crystal	symmetry	method	remark	magnetic moment [μ_B/atom]
Li2HgOCl2	Cmc2_1	r2SCAN+rVV10	-	0.00
BeGeN2	Pna21	r²SCAN	-	0.00
YMg2In	P4/mmm	r²SCAN	-	0.00
NaLi3Sr4As4	P63mc	r2SCAN+rVV10	-	0.00
BaCdSb2	I4/mmm	r2SCAN+rVV10	-	0.00
Ra2IBrF2	P21/m	r²SCAN	-	0.00
Ca3Cu2FeN4	P-4m2	r²SCAN	-	0.00
rock-salt LiCl	Fm-3m	HSE	-	0.00
HoCuAsH	P4/nmm	r²SCAN	4f moments left out	0.00
KBa4B3N6	Im-3m	r²SCAN	-	0.00
CdAlBr4	P-3	r2SCAN+rVV10	-	0.00
ordered Mg0.4Zn0.6Pd	Cmmm	r²SCAN	-	0.00
CaSc2I6	P312	r2SCAN+rVV10	-	0.00
Hf6Co8Be15	Fm-3m	r²SCAN	the magnetic order is undecided	0.00
Mg2Pd4Si	P4/mmm	r²SCAN	-	0.00
TaMoPt4	Pmmm	rev-vdW-DF2	-	0.00